Zr4Hg2C3 (P-3m1) was studied in r²SCAN, where its shear modulus equals 66 GPa and its Young's modulus equals 170 GPa.